Computed values

Task: estimate the PBEsol+SOC result for AcBLi₂S₂Se₂ [Fmm2] (remark: doubtful: it includes the strain energy of another functional's geometry).
Answer: energy of mixing from Li2AcBS4 and Li2AcBSe4 in the I-42m structure 0.480 meV/atom